First-principles data

According to rev-vdW-DF2, Ir(211) slab with adsorbed atomic C has a net atoms-in-molecules (AIM) charge of the adsorbate of -0.49 e, a work function shift on adsorption at 1 adsorbate per 1.09 nm² of 0.09 eV and an ω_max of the adsorbate (harmonic) of 576 cm^-1.

According to r2SCAN+rVV10, trimethyl(pyrrolidino)silane adsorbed on amorphous SiO2 with 2.1 OSiMe3 and 2.1 OH per nm² (molecularly adsorbed at 0.69 per nm²) (remark: one small patch, and a learned potential made the glass; the surface is metastable, as it has a lower form) has a net QTAIM charge of the adsorbate of 0.01 e and a change in vacuum level on adsorption of 0.16 eV.

According to r2SCAN+rVV10, aniline adsorbed on fluorinated wurtzite ZnO(10-10), with 11.9 F per nm² (molecularly adsorbed at 0.75 per nm²) (remark: the surface is metastable, as it has a lower form; a bond of the surface opens) has a net QTAIM charge of the adsorbate of 0.18 e and a change in vacuum level on adsorption of -1.28 eV.

At the rev-vdW-DF2 level, CCC(ads) on NiSi₂(111) with Si termination shows a net atoms-in-molecules (AIM) charge of the adsorbate of -2.27 e, a work function shift on adsorption at 1 adsorbate per 1.15 nm² of 0.45 eV and an ω_max of the adsorbate (harmonic) of 1760 cm^-1.

At the r2SCAN+rVV10 level, SiH₄ over fluorinated m-HfO₂(001) (7.6 F_br per nm²) (molecularly adsorbed at 0.95 per nm²) (remark: one of several forms of this termination; the surface is metastable, as it has a lower form) shows a net QTAIM charge of the adsorbate of 0.06 e and a change in vacuum level on adsorption of -0.41 eV.

At the r2SCAN+rVV10 level, CF₂ adsorbed on hydroxylated monoclinic ZrO₂(1̄11) with 4.5 × 10¹⁴ bridging OH per cm² (molecularly adsorbed at 0.75 per nm²) (remark: at best metastable, as a reacted form is lower in r2SCAN+rVV10) shows a net QTAIM charge of the adsorbate of -0.12 e and a change in vacuum level on adsorption of 0.29 eV.

At the rev-vdW-DF2 level, CH2CHCH2 adsorbed on Si-terminated PtSi(011) (axes b < a < c) shows a net atoms-in-molecules (AIM) charge of the adsorbate of -1.17 e, a work function shift on adsorption at 1 adsorbate per 1.58 nm² of -0.38 eV and an ω_max of the adsorbate (harmonic) of 3031 cm^-1.

At the rev-vdW-DF2 level, AlHF adsorbed on W(110) shows a net atoms-in-molecules (AIM) charge of the adsorbate of 0.15 e, a work function shift on adsorption at 1 adsorbate per 1.14 nm² of 0.47 eV and an ω_max of the adsorbate (harmonic) of 1575 cm^-1.

According to rev-vdW-DF2, Mo((CH3)3CN)(N(CH3)2)2 adsorbed on Si-terminated hexagonal MoSi2(10-11) has a net atoms-in-molecules (AIM) charge of the adsorbate of -1.02 e, a work function shift on adsorption at 1 adsorbate per 1.78 nm² of -1.14 eV and an ω_max of the adsorbate (harmonic) of 3072 cm^-1.

At the rev-vdW-DF2 level, CH4 adsorbed on Ru(0001) precovered with 6.9 CH3 per nm² (1.02 nm² cell) shows a net atoms-in-molecules (AIM) charge of the adsorbate of -0.02 e, a change in work function due to adsorption of 0.12 eV and an ω_max of the adsorbate (harmonic) of 3050 cm^-1.

According to rev-vdW-DF2, H atom adsorbed on Mo(110) at a Si precoverage of 14.3 nm⁻² (simulation cell of 1.75 nm² in the surface plane) (remark: the surface itself rearranges) has a net atoms-in-molecules (AIM) charge of the adsorbate of -0.61 e, a change in work function due to adsorption of 0.03 eV and an ω_max of the adsorbate (harmonic) of 2019 cm^-1.

According to rev-vdW-DF2, Co(0001) slab with adsorbed atomic B has a net atoms-in-molecules (AIM) charge of the adsorbate of -0.08 e, a work function shift on adsorption at 1 adsorbate per 0.85 nm² of 0.07 eV and an ω_max of the adsorbate (harmonic) of 563 cm^-1.

At the r2SCAN+rVV10 level, CF₂ on NH-terminated θ-TaN(0001), a complete NH layer occupying the next N sites (molecularly adsorbed at 1.12 per nm²) (remark: an idealized termination; at best metastable, as a reacted form is lower in r2SCAN+rVV10; a bond of the surface opens) shows a net QTAIM charge of the adsorbate of 0.76 e and an adsorbate-induced work function change of -0.08 eV.

According to rev-vdW-DF2, the CHCHCHCHCHCHCC/Cu(111) adsorption system has a net atoms-in-molecules (AIM) charge of the adsorbate of -1.14 e, a work function shift on adsorption at 1 adsorbate per 0.9 nm² of -0.88 eV and an ω_max of the adsorbate (harmonic) of 3076 cm^-1.

According to r2SCAN+rVV10, the HBr + bare TiN(111) (Ti-terminated) system (molecularly adsorbed at 1.08 per nm²) (remark: the slab's magnetism is unchecked; the slab's magnetism is probably much exaggerated; at best metastable, as a reacted form is lower in r2SCAN+rVV10) has a net QTAIM charge of the adsorbate of -0.15 e, an adsorbate-induced work function change of -0.51 eV and an absolute net spin population of the adsorbate from Hirshfeld analysis of 0.15 Bohr magnetons.

At the r2SCAN+rVV10 level, ClF₃ adsorbed on Si(100)-(2×1) with one NH₂ and one H per dimer, all NH₂ on the same side of the row (molecularly adsorbed at 0.85 per nm²) (remark: at best metastable, as a reacted form is lower in r2SCAN+rVV10) shows a net QTAIM charge of the adsorbate of -0.52 e and a change in vacuum level on adsorption of 0.59 eV.

According to rev-vdW-DF2, SiF₂N(CH₃)₂/NiSi(010) (Ni/Si-terminated, axis convention b < a < c) has a net atoms-in-molecules (AIM) charge of the adsorbate of -0.30 e, a work function shift on adsorption at 1 adsorbate per 1.16 nm² of -0.33 eV and an ω_max of the adsorbate (harmonic) of 3034 cm^-1.

According to r2SCAN+rVV10, (2,4-dimethylpentadienyl)(ethylcyclopentadienyl)ruthenium adsorbed on bare RuO2(110) (coverage 0.85 per nm², intact) (remark: the slab's magnetism is unchecked; the slab's magnetism is probably much exaggerated) has a net QTAIM charge of the adsorbate of 0.46 e, an adsorbate-induced work function change of -2.12 eV and an absolute net spin population of the adsorbate from Hirshfeld analysis of 0.01 Bohr magnetons.

According to r2SCAN+rVV10, TiCl₄ on the fluorinated (111) surface of bixbyite Y₂O₃ carrying 9.3 F atoms per nm² (molecularly adsorbed at 0.52 per nm²) (remark: one of several forms of this termination) has a net QTAIM charge of the adsorbate of -0.39 e and a change in vacuum level on adsorption of 0.79 eV.

According to rev-vdW-DF2, Rh(CH₂CHCH₂)₃ adsorbed on Rh(111) with an O precoverage of 10.2 nm⁻² (simulation cell of 1.57 nm² in the surface plane) has a net atoms-in-molecules (AIM) charge of the adsorbate of 0.62 e, a change in work function due to adsorption of -2.20 eV and an ω_max of the adsorbate (harmonic) of 3134 cm^-1.

At the r2SCAN+rVV10 level, tricarbonyl(1,3-cyclohexadiene)ruthenium adsorbed on hydroxylated α-Al2O3(0001), with 15.3 bridging OH per nm² (molecularly adsorbed at 0.73 per nm²) shows a net QTAIM charge of the adsorbate of 0.00 e and a change in vacuum level on adsorption of 0.17 eV.

At the rev-vdW-DF2 level, the CCHCHCHCCHC/Ni(111) adsorption system shows a net atoms-in-molecules (AIM) charge of the adsorbate of -1.15 e, a work function shift on adsorption at 1 adsorbate per 0.85 nm² of -0.92 eV and an ω_max of the adsorbate (harmonic) of 3073 cm^-1.

According to rev-vdW-DF2, CHC on the Co/Si-terminated (110) surface of CoSi₂ has a net atoms-in-molecules (AIM) charge of the adsorbate of -1.50 e, a work function shift on adsorption at 1 adsorbate per 1.21 nm² of -0.20 eV and an ω_max of the adsorbate (harmonic) of 3021 cm^-1.

According to r2SCAN+rVV10, SiH2(NMe2)2 adsorbed on bare Ge(100), with buckled dimers (p(2×2)) (coverage 0.78 per nm², intact) has a net QTAIM charge of the adsorbate of 0.17 e and a change in vacuum level on adsorption of -1.37 eV.

According to r2SCAN+rVV10, GaMe3 adsorbed on bare GaAs(110) (coverage 0.74 per nm², intact) (remark: at best metastable, as a reacted form is lower in r2SCAN+rVV10) has a net QTAIM charge of the adsorbate of -0.09 e and a change in vacuum level on adsorption of -0.03 eV.

According to rev-vdW-DF2, SiI₂* on Si-terminated C54-TiSi₂(111) precovered with 17.6 Si*/nm² (simulation cell of 1.36 nm² in the surface plane) (remark: the surface itself rearranges; the layer rearranges into a lower form than its reference; the layer has a lower arrangement that the search missed; the search may have missed a lower arrangement of the layer) has a net atoms-in-molecules (AIM) charge of the adsorbate of -0.20 e, a change in work function due to adsorption of 0.29 eV and an ω_max of the adsorbate (harmonic) of 351 cm^-1.

At the rev-vdW-DF2 level, Ta(N(CH3)2)3 adsorbed on Al-terminated Al3Ta(110) shows a net atoms-in-molecules (AIM) charge of the adsorbate of -0.95 e, a work function shift on adsorption at 1 adsorbate per 1.86 nm² of -0.73 eV and an ω_max of the adsorbate (harmonic) of 3020 cm^-1.

According to rev-vdW-DF2, Hf(HCl)NCl₂ on the Hf/N-terminated (100) surface of HfN has a net atoms-in-molecules (AIM) charge of the adsorbate of -0.96 e, a work function shift on adsorption at 1 adsorbate per 1.03 nm² of 0.46 eV and an ω_max of the adsorbate (harmonic) of 2082 cm^-1.

At the rev-vdW-DF2 level, Pt(MeCp) adsorbed on Pt(111) shows a net atoms-in-molecules (AIM) charge of the adsorbate of 0.44 e, a work function shift on adsorption at 1 adsorbate per 1.29 nm² of -1.45 eV and an ω_max of the adsorbate (harmonic) of 3161 cm^-1.

At the rev-vdW-DF2 level, Al(CH3CH(CH2)CH3)Cp adsorbed on Al-terminated Al3Ti(110) (remark: some starts fell apart, so it may be short-lived) shows a net atoms-in-molecules (AIM) charge of the adsorbate of -0.47 e, a work function shift on adsorption at 1 adsorbate per 1.87 nm² of -0.27 eV and an ω_max of the adsorbate (harmonic) of 3133 cm^-1.

At the r2SCAN+rVV10 level, SiCl₄ adsorbed on single-layer MoSe₂ without a substrate (molecularly adsorbed at 0.66 per nm²) shows a net QTAIM charge of the adsorbate of -0.01 e and a change in vacuum level on adsorption of -0.05 eV.

According to r2SCAN+rVV10, Ta(NtBu)(NEt2)3 adsorbed on a free monolayer of MoS2 (molecularly adsorbed at 0.72 per nm²) has a net QTAIM charge of the adsorbate of 0.02 e and a change in vacuum level on adsorption of -0.28 eV.